1. MgLi3Si4 (C2, #5): r2SCAN ρ_calc 2.04 g/cc, formation energy with respect to competing phases 88 meV atom⁻¹, cohesive energy (E_coh) 3.25 eV per atom, N(E_F) 0.23 per eV per atom
2. RhBO3 (R-3c, #167): r2SCAN ρ_calc 5.96 g/cc, formation energy with respect to competing phases -39 meV atom⁻¹, cohesive energy (E_coh) 5.79 eV per atom